MoWZr (Imma, no. 74); Meep, on r2SCAN; dense-line contrast of the mask 91.0 %; mask's best-focus shift between two pitches 10.6 nm
PtRhMn₆ (P4/mmm, no. 123); r2SCAN; average C_abs/V of a small sphere in water (λ = 400–700 nm) 12.4 μm² per μm³
YSc(BO3)2 (R-3), temperature: 300; HSE06; c-axis lattice thermal conductivity at 300 K from the Boltzmann transport equation with HSE06 8.45 W/mK
W₂Mg₂Li₂O₉ (P-3c1, no. 165), temperature: 300; Boltzmann equation in PET-MAD, on a structure that the potential relaxed and DFT didn't; relative weight of the Wigner coherence term in κ_lat at 300 K (BTE with an ML interatomic potential) 16.69 %; 4ph share of the total scattering rate of heat-carrying phonons at 300 K (phonon BTE with an ML potential) 8.3 %; phonon mean free path at 50% cumulative lattice thermal conductivity at 300 K (BTE, machine-learning potential) 12.3 nm; 300 K lattice thermal conductivity (LTC) along a from the Peierls–Boltzmann equation using a machine-learned potential 3.22 W/mK; MLIP-based phonon thermal conductivity in the b direction at 300 K from Boltzmann transport theory 3.22 W/mK; c-axis phonon thermal conductivity κ_ph at T = 300 K (Boltzmann transport equation, MLFF) 2.44 W/mK
La3SnN (Pm-3m), at: M; a learned potential, harmonic, on a structure that the potential relaxed and DFT didn't; lowest zone-center optical phonon frequency (MLIP, imaginary shown as negative) 92 cm^-1; ML-potential frequency of the top Gamma-point phonon excluding the LO shift 345 cm^-1; lowest cell-doubling zone-boundary phonon frequency (MLIP, imaginary modes shown as negative) 19 cm^-1; most negative phonon frequency (MLIP, 0 if no imaginary modes) 0 cm^-1; highest phonon frequency from a machine-learned interatomic potential 358 cm^-1; average phonon frequency from a machine-learning interatomic potential 141 cm^-1
Cd₅OS₄ (I-4m2, no. 119), temperature: 300; HSE06; c-axis lattice thermal conductivity at 300 K from the Boltzmann transport equation with HSE06 6.20 W/mK
Ge₂TeSe₂ (Cc, no. 9), gap: HSE06, wavelength: 589, thickness: 500; r2SCAN+rVV10 with independent particles and HSE06's gap, where absorption reaches 1 per μm (remark: by direct transitions alone, 0.17 eV above the indirect gap); photon energy at α = 1 × 10⁴ cm⁻¹ 1.86 eV
SnCd₂GeAs₄ (I-4, no. 82); r2SCAN+rVV10; phonon mean free path at which the normalized cumulative κ_L reaches 0.5 (BTE with r2SCAN, T = 300 K) 247.9 nm; proportion of heat-carrying phonon scattering due to four-phonon interactions in an r2SCAN BTE calculation at 300 K 16.6 %
SnAg₂CaS₄ (P-42m, no. 111); AMSET without the carriers' screening of phonons (r2SCAN's bands fitted to HSE06's, with spin-orbit coupling); polar optical phonon (POP) fraction of intrinsic electron scattering at 600 K 90 %; n-type power factor anisotropy at 600 K (AMSET, best-axis peak over worst-axis value at the same doping) 1.0; AMSET-calculated best-axis power factor (PF) at 600 K, maximized over electron concentration 4.0 μW/(cm K²); n-type electrical conductivity from AMSET at a carrier density of 10¹⁹ cm⁻³ and T = 600 K 59 S/cm; AMSET-calculated mobility at 600 K for an electron concentration of 10¹⁹ cm⁻³ 37 cm2/V·s
Zn5Te4S (Imm2); Boltzmann equation in r2SCAN+rVV10; r2SCAN BTE coherent share of κ_lat at 300 K 1.27 %; κ_L,max/κ_L,min at 300 K (r2SCAN, BTE) 1.28; lowest principal lattice thermal conductivity at 300 K from the phonon Boltzmann equation with r2SCAN force constants 7.91 W/mK; average phonon linewidth-to-frequency ratio at 300 K from the Boltzmann transport equation with r2SCAN 1.27 %; κ_l,avg (300 K, phonon BTE, r2SCAN) 9.02 W/mK
ZnCa₃O (Pm-3m, no. 221); r2SCAN; calculated density 3.04 g cm⁻³; ΔE vs. competing phases 54 meV per atom; cohesive energy of the solid 3.45 eV per atom; DOS at E_F 0.52 per eV per atom
MnNiZnO₄ (Imma, no. 74); HSE06; HSE06 frequency of the most intense IR mode 403 cm^-1; integrated molar absorption coefficient of the strongest IR line at the HSE06 level 1710 km/mol per formula unit; total IR intensity per unit volume (HSE06) 71.80 km/mol per Å³; strongest IR line intensity normalized to the sum of all IR intensities, calculated with HSE06 34 %; ω_max(Γ) in HSE06 without LO-TO splitting 700 cm^-1